DFT results

Formula; Space group; Case; Theory; Remark; Result
cubic MnPd2Sn; Fm-3m; (110) slab, d_slab = 6.7 Å; r2SCAN; -; work function 4.51 eV
Hg2CuTi-type Mn2CoGe; -; antimony replacing germanium (Sb_Ge), site fraction 1/8; PBEsol; doubtful; substitution energy 1.17 eV
ScPS4; -; neutral vacant sulfur site (Vac_S) (site 4 of 4) in a sheet, 36-site supercell, all Δμ = 0 relative to the elemental phases; HSE06; -; formation energy 1.53 eV
rhombohedral Sr3Bi2Se6; R-3m; arsenic replacing bismuth (As_Bi), site fraction 1/6; HSE06+D3(BJ); -; substitution energy 1.09 eV
ScPdP; P-62m; -; PBEsol; without LO-TO splitting; highest zone-center phonon 340 cm-1
triclinic LiCdBO3; P-1; (001) slab, d_slab = 11.0 Å; HISS+SOC; -; electron affinity 2.32 eV
monoclinic Sc3NO3; P2_1/m; hydrogen replacing oxygen (H_O) (site 3 of 3), site fraction 1/12; SevenNet-l3i5 (machine-learned potential); -; substitution energy 4.71 eV
trigonal Ti2CoNi2Si4; P3m1; neutral vacant nickel site (Vac_Ni) (next to 5 Si and 3 Ti), 36-atom simulation cell; r2SCAN+rVV10; -; density of states within about 0.4 eV of the Fermi level 0.337 states/eV per atom
monoclinic Ca2Au3Sn2; C2/m; neutral tin antisite on the gold site (Sn_Au) (11-fold site), 42-site supercell, all Δμ = 0 relative to the elemental phases; r2SCAN+SOC; doubtful: it includes the strain energy of another functional's geometry; formation energy 1.06 eV
cubic ReAl12; Im-3; -; LAK; -; density of states within about 0.4 eV of the Fermi level 0.212 states/eV per atom
cubic MgZrRhZn; F-43m; neutral zirconium antisite on the zinc site (Zr_Zn), 32-site supercell, all Δμ = 0 relative to the elemental phases; PET-OMat-S (machine-learned potential); -; formation energy 0.93 eV
monoclinic Ag4PtCu3; C2/m; -; EAM (force field); -; volume 14.9 Å³/atom
monoclinic HgZn3Te4; Cm; (010) slab, d_slab = 4.4 Å; PBEsol+D3(BJ); doubtful: it includes the strain energy of another functional's geometry; surface energy 0.49 J/m2
tetragonal Y5Au4Al; P4/mmm; -; GAM; doubtful: it includes the strain energy of another functional's geometry; formation energy -0.47 eV/atom
hexagonal Y6NiSn2; P-62m; germanium replacing tin (Ge_Sn), site fraction 1/6; PBEsol; -; density of states within about 0.4 eV of the Fermi level 1.268 states/eV per atom
rhombohedral Ir2CoZn; R3m; -; PBEsol; -; lowest optical phonon at the zone centre (negative if imaginary) 72.47 cm⁻¹
La2NiIn10; I4/mmm; -; HSE12; doubtful; density of states within about 0.4 eV of the Fermi level 0.320 states/eV per atom
hexagonal Mg2CoSn; P6_3/mmc; (11-20) slab, d_slab = 8.8 Å; HSE06; doubtful: it includes the strain energy of another functional's geometry; surface energy 1.16 J/m2
monoclinic CaMnF5; C2/c; zinc replacing manganese (Zn_Mn), site fraction 1/4; vdW-DF-cx; not the ground state; "net spin moment of the cell 11 μB; largest spin moment on one atom 3.281 μB"
tetragonal Zn2GeSiAs4; I-4; -; PBEsol; -; formation energy -0.15 eV/atom
tetragonal Nb3Ru7Ir2; P-4m2; neutral vacant iridium site (Vac_Ir), 48-atom simulation cell; r2SCAN+SOC; doubtful: the average over energy may be far from the value at the Fermi level itself, and can even change the other way; density of states within about 0.4 eV of the Fermi level 0.960 states/eV per atom
rhombohedral Sc2InSe; R-3m; (11-20) slab, d_slab = 3.6 Å; HISS; -; calculated band gap 0.00 eV
hexagonal FePt3; P6_3/mmc; (0001) slab, d_slab = 8.9 Å; r2SCAN; -; largest spin moment on one atom 3.573 μB
LaSb2O4Br; P4/mmm; -; HSE06; -; calculated band gap 1.27 eV